Calculated properties

Q: What does MS1 give for Hf2ReS3Se3 (space group Cm) ((001)-plane biaxial strain: +1%)?
A: The density of states within about 0.2 eV of the Fermi level is 0.170 states/eV per atom.

Task: estimate the LDA result for NbCo4Pt (space group F-43m).
Answer: density of states within about 0.2 eV of the Fermi level 1.735 states/eV per atom, spin polarisation near the Fermi level -63.00 % and largest spin moment on one atom 0.999 μB

Q: What does HSE06 give for Ta2Au (space group C2/m)?
A: The density of states within about 0.2 eV of the Fermi level is 0.589 states/eV per atom.

Task: estimate the rVV10 result for TiBrI2 (space group Ama2) (uniaxial strain ε = +2% along [010]) (remark: doubtful: the k-mesh, or the interpolation on it, may be too coarse).
Answer: density of states within about 0.2 eV of the Fermi level 0.959 states/eV per atom, spin polarisation near the Fermi level 52.12 % and largest spin moment on one atom 0.149 μB

Q: What does PBEsol give for YScAu2Cd2 (space group P4/mmm) (+3% (110) biaxial strain, out-of-plane dimension fixed)?
A: The density of states within about 0.2 eV of the Fermi level is 0.505 states/eV per atom, the energy relative to the unstrained cell is 23.04 meV/atom and the mean in-plane stress, positive in tension is 5.669 GPa.

Task: estimate the HSE06 result for La4As2SbBi (space group P2/m) (-2.4% uniaxial strain along [100]).
Answer: density of states within about 0.2 eV of the Fermi level 0.073 states/eV per atom

Task: estimate the rMS-RPBEl result for Mn2Co3Sn (space group P-3m1).
Answer: density of states within about 0.2 eV of the Fermi level 0.456 states/eV per atom, spin polarisation near the Fermi level 61.47 % and largest spin moment on one atom 3.192 μB

Q: What does LDA give for Hf3IrPdIn3 (space group P-6) (at the lattice parameters of Ti3IrPdIn3)?
A: The density of states within about 0.2 eV of the Fermi level is 0.499 states/eV per atom.

Task: estimate the PBEsol result for LuAuSi (space group P-6m2) (+1.5% uniaxial strain along [0001]).
Answer: density of states within about 0.2 eV of the Fermi level 0.248 states/eV per atom, energy relative to the unstrained cell 1.484 meV/atom and uniaxial stress, positive in tension 1.661 GPa

Q: What does PBEsol give for h-TiAl2 (at 3 GPa)?
A: The density of states within about 0.2 eV of the Fermi level is 0.434 states/eV per atom.

Q: What does PBEsol give for AuRh7 (space group Fm-3m) (-1.2% uniaxial strain along [110])?
A: The density of states within about 0.2 eV of the Fermi level is 1.606 states/eV per atom, the energy relative to the unstrained cell is 2.340 meV/atom and the uniaxial stress, positive in tension is -4.703 GPa.

Q: What does PBEsol give for Pu2O3 (space group P-3m1) (+3.6% uniaxial strain along [11-20], other dimensions held) (remark: doubtful)?
A: The density of states within about 0.2 eV of the Fermi level is 1.996 states/eV per atom, the spin polarisation near the Fermi level is 100 % and the energy relative to the unstrained cell is 12.36 meV/atom.

Task: estimate the LDA result for HI (space group Fm-3m) (at 1.5 GPa).
Answer: density of states within about 0.2 eV of the Fermi level 0.503 states/eV per atom and mean Fermi velocity 6.206 10⁵ m/s

Task: estimate the vdW-DF-C09 result for Ti5MoRu4 (space group P4/mmm) (shear strain of +4.5% between the [001] and [110] directions).
Answer: density of states within about 0.2 eV of the Fermi level 0.549 states/eV per atom

Task: estimate the PBEsol result for SnTi3C2Se2 (space group P3m1).
Answer: density of states within about 0.2 eV of the Fermi level 0.391 states/eV per atom

Task: estimate the rev-vdW-DF2 result for Ga2S2Te (space group R-3m) ((0001)-plane biaxial strain: -3%).
Answer: density of states within about 0.2 eV of the Fermi level 0.281 states/eV per atom, energy relative to the unstrained cell 19.56 meV/atom and mean in-plane stress, positive in tension -4.544 GPa

Task: estimate the r²SCAN result for RhCo7 (space group P-6m2) (+2.4% (11-20) biaxial strain, out-of-plane dimension fixed).
Answer: density of states within about 0.2 eV of the Fermi level 0.823 states/eV per atom, spin polarisation near the Fermi level -65.16 %, largest spin moment on one atom 1.982 μB, energy relative to the unstrained cell 18.50 meV/atom and mean in-plane stress, positive in tension 10.54 GPa

Q: What does r2SCAN+rVV10 give for Pd2Pt2Cu (space group Cmcm)?
A: The density of states within about 0.2 eV of the Fermi level is 1.426 states/eV per atom.

Q: What does optPBE-vdW give for Au2Se (space group P-3m1)?
A: The density of states within about 0.2 eV of the Fermi level is 0.584 states/eV per atom, the mean Fermi velocity is 7.720 10⁵ m/s, the shear modulus (Hill average) is 19.49 GPa, the Young's modulus (Hill average) is 54.52 GPa, the elastic constant C11 is 113.2 GPa and the elastic constant C12 is 64.32 GPa.

Q: What does MS2 give for Fe4Rh (space group I4/m)?
A: The density of states within about 0.2 eV of the Fermi level is 0.734 states/eV per atom, the spin polarisation near the Fermi level is 20.03 % and the largest spin moment on one atom is 2.642 μB.

Q: What does r²SCAN give for A15 V3Pd (uniaxial strain ε = +1.5% along [111])?
A: The density of states within about 0.2 eV of the Fermi level is 1.501 states/eV per atom, the energy relative to the unstrained cell is 1.742 meV/atom and the uniaxial stress, positive in tension is 2.763 GPa.

Q: What does r²SCAN give for Mg2RhAl3 (space group R-3m) (at 20 GPa)?
A: The density of states within about 0.2 eV of the Fermi level is 0.274 states/eV per atom.

Task: estimate the r2SCAN-L result for cubic Laves phase HfMo2.
Answer: density of states within about 0.2 eV of the Fermi level 0.530 states/eV per atom

Task: estimate the HSE06 result for Co3Ga (space group Cmcm) (at the lattice parameters of Co3Si) (remark: doubtful: it relaxed to a cell whose proportions differ from the given one's by over 8%).
Answer: density of states within about 0.2 eV of the Fermi level 0.245 states/eV per atom, spin polarisation near the Fermi level 5.85 % and largest spin moment on one atom 2.041 μB

Q: What does WC give for TaGe (space group F-43m)?
A: The density of states within about 0.2 eV of the Fermi level is 0.832 states/eV per atom and the mean Fermi velocity is 3.829 10⁵ m/s.

Task: estimate the SG4 result for Ni2Pd4Ge3 (space group Amm2) ((001)-plane biaxial strain: -1%).
Answer: density of states within about 0.2 eV of the Fermi level 0.323 states/eV per atom

Task: estimate the PBEsol+SOC result for AuAgCu2In2 (space group P3m1).
Answer: density of states within about 0.2 eV of the Fermi level 0.246 states/eV per atom

Q: What does r2SCAN-L give for Ca3LaSe4 (space group Cmmm) (uniaxial strain ε = -1.5% along [010])?
A: The density of states within about 0.2 eV of the Fermi level is 0.294 states/eV per atom.

Q: What does r²SCAN give for VCrPt6 (space group P4/mmm) (-0.75% biaxial strain in the (001) plane)?
A: The density of states within about 0.2 eV of the Fermi level is 0.919 states/eV per atom, the spin polarisation near the Fermi level is 44.94 %, the largest spin moment on one atom is 3.345 μB, the energy relative to the unstrained cell is 1.844 meV/atom and the mean in-plane stress, positive in tension is -2.863 GPa.

Q: What does r²SCAN give for Ba2Ga3Al4Ge (space group P-4m2) ((001)-plane biaxial strain: +3%)?
A: The density of states within about 0.2 eV of the Fermi level is 0.248 states/eV per atom and the mean in-plane stress, positive in tension is 2.933 GPa.

Task: estimate the BEEF-vdW result for Ta6PdPt (space group Pm-3) (uniaxial strain ε = +1.6% along [111]).
Answer: density of states within about 0.2 eV of the Fermi level 1.073 states/eV per atom, energy relative to the unstrained cell 2.540 meV/atom and uniaxial stress, positive in tension 2.916 GPa

Task: estimate the MS-PBEl result for Ru3Al4 (space group R-3m).
Answer: density of states within about 0.2 eV of the Fermi level 0.415 states/eV per atom